## fergusonite lutetium orthoniobate, sulfur substituting for oxygen (3-fold site), 1 in 16
SevenNet-l3i5 (machine-learned potential) results
substitution energy: 4.09 eV

## ditantalum pentoxide (Ta<sub>2</sub>O<sub>5</sub>) (#65)
HISS+SOC results
theoretical largest energy gap near the Fermi level: 4.450 eV
theoretical ε(lowest unoccupied) − ε(highest occupied): 4.450 eV
measured: Ta2O5 (phase not stated): band gap 3.85 eV (crystalline)

## Ga1 La2 Ni1 Si2 (#44), (100) face, 4.1 Å film
HSE06 results
DOS near E<sub>F</sub> (about ±0.2 eV): 0.533 states/eV per atom

## As2 Hf1 Mg1 (#166), (11-20) face, 7.6 Å film
PBEsol results
VBM depth below vacuum: 4.52 eV

## Hf3 N8 Ti1 Zr4 (#156)
r²SCAN results
DOS near E<sub>F</sub> (about ±0.4 eV): 0.265 states/eV per atom

## Ca4 Hf1 N8 Nb3 (#166), neutral calcium vacancy (site 1 of 2), 32-atom cell
r²SCAN results
DOS near E<sub>F</sub> (about ±0.4 eV): 0.245 states/eV per atom

## La2 Pd2 Sn1, (100) thin film, about 12 Å thick (on the ordered crystal's own axes)
r²SCAN results
DOS near E<sub>F</sub> (about ±0.2 eV): 0.525 states/eV per atom

## beta-gallium mononitride, chromium substituting for gallium, 6.25% Cr
DD-RSH-CAM results
total magnetization of the cell: 3 μ_B
maximum spin magnetic moment on a single atom: 2.973 μ_B

## In2GaAl2Sb5 (I-4m2), (100) surface, 4.5 Å film
HSE06 results
theoretical direct band gap: 1.480 eV

## As2 Ba1 Ir1 Ru1, (100) thin film, about 8 Å thick, with Cu for the outermost Ru
HSEsol results
theoretical bandgap energy: 0.00 eV

## LiScPdSn (F-43m)
PBEsol results
min. optical phonon freq. at Γ (imag. as negative): 151.0 cm^-1

## Al1 Pd3 Pt4 (#12), cadmium substituting for aluminum, 1 in 4
r²SCAN results
substitution energy: 2.04 eV

## Ag1 La1 Sr1 Zn1 (#6)
HSE06 results
DOS near E<sub>F</sub> (about ±0.4 eV): 0.733 states/eV per atom
ΔE<sub>mix</sub> vs. Amm2 Sr<sub>2</sub>AgZn and Amm2 La<sub>2</sub>AgZn: 18.29 meV per atom

## Al1 Ge1 Y1 (#139), cadmium substituting for aluminum, 1 in 10
TM results
remark: doubtful: it includes the strain energy of another functional's geometry
substitution energy: 0.37 eV

## CsCeS2 (R-3m), (11-20) surface, 4.2 Å film
rMS-RPBEl results
remark: doubtful: it includes the strain energy of another functional's geometry
surface energy γ: 0.30 J/m²

## Al1 C2 Hf1 (#123), (110) face, 11.3 Å film
HSE06 results
remark: doubtful: it includes the strain energy of another functional's geometry
surface energy γ: 1.32 J/m²